Within r2SCAN, Nb₂Hf₂B₃ (C2/m, no. 12) (+1% biaxial strain in the (001) plane) is found to have a N(E) within ~0.2 eV of E_F of 0.410 states/eV per atom, an energy relative to the unstrained structure of 2.846 meV per atom and a mean in-plane stress σ_∥ (positive = tensile) of 3.172 GPa.
Zn₄Co₅Ta (P4/mmm, no. 123) (on the lattice of TaPd5Zn4) was studied in HSE06, where its N(E) within ~0.2 eV of E_F equals 0.356 states/eV per atom, its spin polarization near the Fermi level equals -8.64 % and its largest single-site spin moment (m_max) equals 1.963 μB.
Within r2SCAN, Rb₂N₂F (C2/m, no. 12) is found to have a N(E) within ~0.2 eV of E_F of 0.483 states/eV per atom.
Co₃Fe (P6₃/mmc, no. 194) was studied in HISS, where its N(E) within ~0.2 eV of E_F equals 0.190 states/eV per atom, its spin polarization near the Fermi level equals 22.93 % and its largest single-site spin moment (m_max) equals 3.288 μB.
Within r2SCAN, ZnCo₄Si₃ (R3, no. 146) (-1.6% biaxial strain in the (0001) plane) is found to have a N(E) within ~0.2 eV of E_F of 0.233 states/eV per atom, a spin polarization near the Fermi level of -22.87 %, a largest single-site spin moment (m_max) of 0.667 μB and a mean in-plane stress σ_∥ (positive = tensile) of -7.274 GPa.
Sc4AlInSi4 (P4/m) (+6.75% shear strain between [110] and [001]) was studied in LDA, where its N(E) within ~0.2 eV of E_F equals 0.391 states/eV per atom.
Zr₃NaO₆ (Cm, no. 8) was studied in HSE06, where its N(E) within ~0.2 eV of E_F equals 0.167 states/eV per atom.
Within PBEsol+U, ScB₂C (Pmma, no. 51) is found to have a N(E) within ~0.2 eV of E_F of 0.259 states/eV per atom.
AgCo₄Ir (P3m1, no. 156) was studied in PBEsol+SOC, where its N(E) within ~0.2 eV of E_F equals 0.849 states/eV per atom, its largest single-site spin moment (m_max) equals 1.689 μB and its largest orbital moment magnitude on any atom equals 0.101 μB.
Within HSE06, CaLaNi4As4 (P4/mmm) is found to have a N(E) within ~0.2 eV of E_F of 0.305 states/eV per atom, a polycrystalline shear modulus in the Voigt-Reuss-Hill approximation of 56.19 GPa, an aggregate Young's modulus Y (VRH) of 143.8 GPa, a c11 of 204.5 GPa, a c12 of 44.37 GPa and a c13 of 76.46 GPa.
Within HSE12, HfBi (P213) is found to have a N(E) within ~0.2 eV of E_F of 0.326 states/eV per atom, a polycrystalline shear modulus in the Voigt-Reuss-Hill approximation of 55.16 GPa, an aggregate Young's modulus Y (VRH) of 141.3 GPa, a c11 of 210.8 GPa, a c12 of 55.49 GPa and a c44 of 43.76 GPa.
Within AM05, RuMo₃Nb₄ (Pmmm, no. 47) is found to have a N(E) within ~0.2 eV of E_F of 0.591 states/eV per atom.
Within PBEsol, InPt₄Ce (F-43m, no. 216) (+2% biaxial strain in the (001) plane) is found to have a N(E) within ~0.2 eV of E_F of 0.827 states/eV per atom, an energy relative to the unstrained structure of 10.20 meV per atom and a mean in-plane stress σ_∥ (positive = tensile) of 4.296 GPa.
1T-palladium diselenide was studied in optB88-vdW, where its N(E) within ~0.2 eV of E_F equals 0.412 states/eV per atom and its avg. Fermi velocity v_F equals 5.379 10⁵ m/s.
NiLuC₂ (P4/nmm, no. 129) was studied in PBEsol, where its N(E) within ~0.2 eV of E_F equals 0.417 states/eV per atom, its polycrystalline shear modulus in the Voigt-Reuss-Hill approximation equals 106.4 GPa, its aggregate Young's modulus Y (VRH) equals 270.3 GPa, its c11 equals 317.5 GPa, its c12 equals 151.1 GPa and its c13 equals 104.8 GPa.
Within LDA, Ru₃Mo₂ (P3m1, no. 156) is found to have a N(E) within ~0.2 eV of E_F of 0.929 states/eV per atom.
PdRuAs (F-43m, no. 216) (on the lattice of RuPdP) was studied in HSE06, where its N(E) within ~0.2 eV of E_F equals 0.285 states/eV per atom and its avg. Fermi velocity v_F equals 9.644 10⁵ m/s.
Within PBEsol, Zr2Mo2CrC5 (R3m) (+2% uniaxial strain along [0001]) is found to have a N(E) within ~0.2 eV of E_F of 0.358 states/eV per atom, a spin polarization near the Fermi level of 14.23 %, a largest single-site spin moment (m_max) of 1.667 μB, an energy relative to the unstrained structure of 4.370 meV per atom and a uniaxial stress (tension positive) of 6.697 GPa.
γ′-Co₃Ti was studied in r2SCAN (remark: doubtful), where its N(E) within ~0.2 eV of E_F equals 0.834 states/eV per atom, its avg. Fermi velocity v_F equals 2.795 10⁵ m/s, its spin polarization near the Fermi level equals -92.17 % and its largest single-site spin moment (m_max) equals 1.277 μB.
PtAl₂ (platinum dialuminide) (I4/mmm, no. 139) was studied in r2SCAN+SOC, where its N(E) within ~0.2 eV of E_F equals 0.229 states/eV per atom.
Pt₂MoS₆ (C2/m, no. 12) was studied in r2SCAN+rVV10, where its N(E) within ~0.2 eV of E_F equals 0.144 states/eV per atom, its spin polarization near the Fermi level equals 88.37 % and its largest single-site spin moment (m_max) equals 1.654 μB.
VMnPd6 (P4/mmm) was studied in r2SCAN, where its N(E) within ~0.2 eV of E_F equals 0.761 states/eV per atom, its spin polarization near the Fermi level equals 16.95 % and its largest single-site spin moment (m_max) equals 4.315 μB.
Cu₃AsTe₄ (I-42m, no. 121) (on the lattice of Cu3SbTe4) was studied in r2SCAN, where its N(E) within ~0.2 eV of E_F equals 0.384 states/eV per atom.
CoPt₂Nb (P4/mmm, no. 123) was studied in SCAN+rVV10, where its N(E) within ~0.2 eV of E_F equals 0.388 states/eV per atom and its avg. Fermi velocity v_F equals 3.091 10⁵ m/s.